First-principles data

DFT-r2SCAN run on hexagonal TaN (P-62m), V_N–Cl complex, Cl coordinated by 5 Ta and 4 N finished: minimum Cl-Ta distance = 2.23 Å, minimum Cl-N distance = 2.78 Å, distance from Cl to the nearest ideal N lattice site (vacant) = 0.13 Å